Simulation summary

compound & system & method & remark & result \\
\hline
interstitial oxygen in amorphous InGaZnO$_{4}$ quenched at 270 K/ps & at a site where it rests at charge 0 as a peroxide ion, with O bonded to In at 2.17 Å, In at 2.23 Å, In at 2.24 Å, and O bonded to Ga at 1.90 Å, In at 2.25 Å, Fermi level at the conduction band minimum, against ½O2 & DD-PBE0 & a learned potential made the glass; not checked against measurements, and a related check on crystals missed; one site in one model & defect formation energy, q = 0 0.94 eV; defect formation energy, q = -2 -2.02 eV \\
cyclo-C(CH)CHCHCHCHCH adsorbed on Mo(110) & - & rev-vdW-DF2 & this method missed its lab check & E$_{f}$ (vs. CH$_{4}$(g), H$_{2}$(g)) 4.81 eV \\
dmpd adsorbed on Ru(10-15) & dmpd: 2,4-dimethylpentadienyl & r2SCAN+rVV10//rev-vdW-DF2 & the same calculation in rev-vdW-DF2 missed its lab check & E$_{f}$ (vs. CH$_{4}$(g), H$_{2}$(g)) 3.53 eV \\
Rh(C2H5)Cl2 adsorbed on Rh(111) & - & optB88-vdW//rev-vdW-DF2 & the same calculation in rev-vdW-DF2 missed its lab check & formation energy relative to Rh(s), CH$_{4}$(g), HCl(g) and H$_{2}$(g) -0.40 eV \\
BHCl adsorbed on Ir(111) & - & r2SCAN+rVV10//rev-vdW-DF2 & the same calculation in rev-vdW-DF2 missed its lab check & formation energy E$_{f}$ with respect to gaseous BH$_{3}$, HCl and H$_{2}$ -2.75 eV \\
SiCl3 adsorbed on Si-terminated ZrSi2(021) (axes c < a < b) & - & r2SCAN+rVV10//rev-vdW-DF2 & the same calculation in rev-vdW-DF2 missed its lab check & formation energy E$_{f}$ with respect to gaseous HCl, SiH$_{4}$ and H$_{2}$ -3.70 eV \\